Simulation summary

At the PBE+D3(BJ) level, a neutral S vacancy (site 6 of 7) in WNb3S7Se [P3m1] (36-atom cell, from the pure elements) shows a ΔE_f of 3.87 eV.
According to PBE+D3(BJ), a neutral vacancy on the sulfur sublattice (V_S) (site 1 of 3) in Ti2S3Se [P3m1] (relative to the pure elements, supercell of 24 atoms) has a ΔE_f of 3.10 eV.
According to PBEsol, a neutral antimony antisite on the cobalt site (Sb_Co) (12-fold site) in Co2Sb [P4/nmm] (24-atom supercell, Co-rich conditions) has a ΔE_f of 1.89 eV.
At the PBE level, a neutral O interstitial in 1T'-TaTe2 [C2/m] (27-atom cell, Te-rich) (remark: doubtful: it includes the strain energy of another functional's geometry) shows a ΔE_f of -0.66 eV.
At the BLYP level, a neutral Sn vacancy in SnSi3Ge4 [P-43m] (32-atom cell, from the pure elements) shows a ΔE_f of 2.13 eV.
According to r2SCAN+D3(BJ)-ATM, a neutral gallium antisite on the antimony site (Ga_Sb) (next to 2 Ga and 2 In) in In5Ga2AlSb8 [Amm2] (relative to the pure elements, supercell of 32 atoms) (remark: doubtful: it includes the strain energy of another functional's geometry) has a ΔE_f of 1.49 eV.
According to PBE, a neutral tantalum antisite on the molybdenum site (Ta_Mo) in TaMoN2 [P-3m1] (relative to the pure elements, supercell of 36 atoms) has a ΔE_f of -1.22 eV.
According to PBEsol, a neutral arsenic interstitial (As_i) in Al2PAs [P3m1] (relative to the pure elements, supercell of 36 atoms) has a ΔE_f of 2.87 eV.
According to PBE, a neutral chromium antisite on the molybdenum site (Cr_Mo) in W2MoCrN4 [P3m1] (relative to the pure elements, supercell of 32 atoms) (remark: doubtful) has a ΔE_f of -0.06 eV.
According to MACE-MPA-0 (machine-learned potential), a neutral molybdenum antisite on the selenium site (Mo_Se) (site 1 of 3) in Mo2Se3Te [P3m1] (relative to the pure elements, supercell of 24 atoms) (remark: doubtful: it includes the strain energy of another functional's geometry) has a ΔE_f of 4.04 eV.
At the PBE level, a neutral sodium antisite on the silver site (Na_Ag) (site 1 of 2) in Ag3Na5O4 [I4/mmm] (relative to the pure elements, supercell of 24 atoms) shows a ΔE_f of -1.26 eV.
At the PBEsol level, a neutral vacancy on the silicon sublattice (V_Si) in CsCl-type RuSi (32-atom supercell, Ru-rich conditions) shows a ΔE_f of 0.20 eV.
At the PBEsol level, a neutral vacancy on the phosphorus sublattice (V_P) in high-temperature tetragonal NbPO5 (relative to the pure elements, supercell of 28 atoms) (remark: doubtful: it includes the strain energy of another functional's geometry) shows a ΔE_f of 16.02 eV.
According to r2SCAN, neutral fluorine at an interstitial site (F_i) in MgZnSi2O6 [R3] (relative to the pure elements, supercell of 40 atoms) (remark: doubtful: it includes the strain energy of another functional's geometry) has a ΔE_f of 2.02 eV.
At the PET-OMat-S (machine-learned potential) level, a neutral molybdenum antisite on the selenium site (Mo_Se) (site 2 of 7) in W2Mo2Se7Te [Pm] (relative to the pure elements, supercell of 24 atoms) (remark: doubtful: it includes the strain energy of another functional's geometry) shows a ΔE_f of 4.71 eV.
According to PET-OMat-S (machine-learned potential), a neutral vacancy on the ruthenium sublattice (V_Ru) in RuZnB4 [Pmm2] (relative to the pure elements, supercell of 24 atoms) has a ΔE_f of 2.92 eV.
At the PBEsol level, neutral lithium at an interstitial site (Li_i) in WS2 [P63/mmc] (24-atom supercell, W-rich conditions) (remark: doubtful: it includes the strain energy of another functional's geometry) shows a ΔE_f of -0.06 eV.
At the SevenNet-l3i5 (machine-learned potential) level, a neutral vacancy on the sulfur sublattice (V_S) (site 2 of 2) in NbS2Cl2 [C2/m] (relative to the pure elements, supercell of 30 atoms) (remark: doubtful: it includes the strain energy of another functional's geometry) shows a ΔE_f of 0.34 eV.
According to PBE, a neutral Zn-on-Mg antisite (site 2 of 2) in Mg2Zn3O5 [R3m] (30-atom cell, from the pure elements) has a ΔE_f of 2.36 eV.
According to PET-OMAD-S (machine-learned potential), neutral boron at an interstitial site (B_i) in Ti2NO [R-3m] (relative to the pure elements, supercell of 28 atoms) has a ΔE_f of 3.34 eV.
According to revTPSS, a neutral Mo vacancy in a sheet of MoS2 (under +1.2% of biaxial strain in its plane, 36-atom cell, S-rich) (remark: doubtful: it includes the strain energy of another functional's geometry) has a ΔE_f of 4.83 eV.
At the revPBE level, a neutral vacancy on the zinc sublattice (V_Zn) (7-fold site) in NaScZn4As4 [P-1] (relative to the pure elements, supercell of 30 atoms) (remark: doubtful: it includes the strain energy of another functional's geometry) shows a ΔE_f of 0.96 eV.
At the optB88-vdW level, a neutral vacancy on the oxygen sublattice (V_O) (next to 3 Sn) in SnGeO4 [Pmn21] (relative to the pure elements, supercell of 24 atoms) (remark: doubtful: it includes the strain energy of another functional's geometry) shows a ΔE_f of 4.16 eV.
According to PBEsol, a neutral silicon antisite on the germanium site (Si_Ge) in SiGe [R-3m] (64-atom supercell, Si-rich conditions) has a ΔE_f of 0.02 eV.